Computed values

ordered PbMg0.5Zn0.5S2 [Pmmm], in the unit cell of Pb2MgZnSe4; r²SCAN+rVV10; density of states within about 0.2 eV of the Fermi level: 0.101 states/eV per atom
cubic perovskite BaNbO3 [Pm-3m], +1% biaxial strain in the (111) plane, other dimensions held; PBEsol; density of states within about 0.2 eV of the Fermi level: 0.253 states/eV per atom; energy relative to the unstrained cell: 3.316 meV/atom; mean in-plane stress, positive in tension: 4.062 GPa
Rh5Al3 [Cmmm], -1% biaxial strain in the (010) plane; r²SCAN; density of states within about 0.2 eV of the Fermi level: 0.528 states/eV per atom; energy relative to the unstrained cell: 3.398 meV/atom; mean in-plane stress, positive in tension: -4.103 GPa
Fe3B2 [P4/mbm], P = 6 GPa; r²SCAN; density of states within about 0.2 eV of the Fermi level: 0.416 states/eV per atom; spin polarisation near the Fermi level: -22.66 %; largest spin moment on one atom: 2.537 μB
AuZn3 [Pmm2]; AM05; density of states within about 0.2 eV of the Fermi level: 0.216 states/eV per atom; mean Fermi velocity: 12.14 10⁵ m/s
MgSc4Al5 [P4/mmm]; r²SCAN+D3(BJ); density of states within about 0.2 eV of the Fermi level: 0.504 states/eV per atom
Ba2HfZrSb4 [P2/m]; HSE06; density of states within about 0.2 eV of the Fermi level: 0.135 states/eV per atom
YLuSn [P4/nmm]; PBEsol; density of states within about 0.2 eV of the Fermi level: 0.775 states/eV per atom